Li2NiMn2O6 (space group #64) / r²SCAN+U / mean Ni spin magnetic moment including the spin polarization it induces 2 μ_B / mean Mn spin magnetic moment including the spin polarization it induces 3 μ_B